formula & symmetry & system & method & remark & result \\
\hline
cleavage of iodine from surface-bound SiClI2, with SiClI and I both staying adsorbed, on TaSi2(10-12) terminated by silicon & - & - & harmonic transition-state theory on RPBE//rev-vdW-DF2 & - & log₁₀ of the forward rate constant k_f (s⁻¹) at 200 °C 11.4; log₁₀ of the forward rate constant k_f (s⁻¹) at 300 °C 11.6; log₁₀ of the forward rate constant k_f (s⁻¹) at 400 °C 11.8 \\
monoclinic HfO2, space group P21/c, doped with erbium (18.8% of cation sites) and containing 4.69% compensating oxygen vacancies & - & zero stress, one Hf26Er6O61 special quasirandom structure (SQS) & HSE06 on r²SCAN+rVV10 geometries & not checked against measurements; the polar phase is strongly distorted; 4f levels left out & HOMO offset relative to the polar orthorhombic Pca2_1 phase, with levels aligned at the anions -0.05 eV; ΔE_C relative to the polar Pca21 phase (aligned at the anions) -0.24 eV \\
BaPdSn3 & I4mm & r2SCAN structure & r2SCAN & - & Sharvin conductance per unit area through the (001) plane 0.300 ×10¹⁵ S/m²; Sharvin conductance per unit area through the (100) plane 0.402 ×10¹⁵ S/m²; Sharvin conductance per unit area through the (110) plane 0.397 ×10¹⁵ S/m²; Sharvin conductance per unit area through the (101) plane 0.398 ×10¹⁵ S/m²; Sharvin conductance per unit area through the (111) plane 0.395 ×10¹⁵ S/m² \\
beta-Si3N4 & - & H–Ti defect pair (H(i)–Ti(Si)), charge -2, spin 1/2, about Cs symmetry, nucleus: N with 2 Si at 1.62 to 1.67 Å and 1 Ti at 1.98 Å, 1.98 Å from the atom with the most spin, mean of 2 alike & PBEsol on HSE06 geometries & - & isotropic ¹⁴N hfcc -2.90 MHz; b(¹⁴N) in A∥ = a + 2b 1.43 MHz; ¹⁴N NQCC 1.03 MHz; net spin within the atom's Voronoi cell 0.038 electrons \\
the reaction Ir(hfac)(CO)2* → Ir(CF3C(O)CC(CF3)O)(CO)2* + H* on Ir(111) & - & hfac: hexafluoroacetylacetonate & optB88-vdW//rev-vdW-DF2 & this method puts whole depositions too far uphill & reaction energy with each species adsorbed separately 0.01 eV \\
clean (110) surface of molybdenum in comparison with amorphous HfO2 bearing 6.7 OH per square nanometer & - & initial uptake of tetrakis(dimethylamido)hafnium after the inhibitor 3-hexyne (100 Pa; a full layer wherever it stays), P_prec = 10 Pa & transition-state theory on r²SCAN+rVV10 (no better than guessing on published processes) & this method missed its lab check on sticking probabilities; first steps on ideal surfaces, not a film's selectivity; one patch of a glass that a learned potential made; this approach missed its lab check on selectivity; uptake on Mo(110) is rough & log10 of the ratio of the uptake rate on Mo(110) to that on HfO2 at 150 °C -26.7; log10 of the ratio of the uptake rate on Mo(110) to that on HfO2 at 250 °C -23.5; log10 of the ratio of the uptake rate on Mo(110) to that on HfO2 at 350 °C -21.3 \\
Si(111) surface with each topmost Si atom bonded to one H atom & - & etch step (*Si)SiH2Cl + HCl(g) → *SiH + SiH2Cl2(g) (HCl breaking the last Si-Si back bond), simulation cell of 1.15 nm² & HSE06-D3(BJ)//r²SCAN+rVV10 & not checked against measurements & pre-reaction adsorption energy (negative = favorable) -0.24 eV; overall reaction energy (isolated reactants to isolated products) -0.41 eV; reaction energy before product desorption (relative to isolated reactants) -0.73 eV; desorption energy E_des of the volatile product 0.32 eV \\
amorphous SiO2 surface bearing 4.1 OH per square nanometre & - & etch step (*O)2Si(OH)2 + H2O(g) + H2O(g) → (*O)Si(OH)3 + *OH + H2O(g) (H2O breaking the Si-O back bond, with a second H2O as the proton's relay), starting geometry around one Si atom: Si-O bonds of 1.60, 1.63, 1.64 and 1.64 Å, in a cell of 1.45 nm² & transition-state theory on r²SCAN+rVV10 & this method missed its lab check on barriers; a higher saddle may lie on the way; one patch of a glass that a learned potential made; one site of one small amorphous model; the surface is metastable, as it has a lower form & log10 of the rate constant (s⁻¹) from the adsorbed state at 25 °C -8.0; log10 of the rate constant (s⁻¹) from the adsorbed state at 250 °C -0.5; log10 of the rate constant (s⁻¹) from the adsorbed state at 600 °C 3.5 \\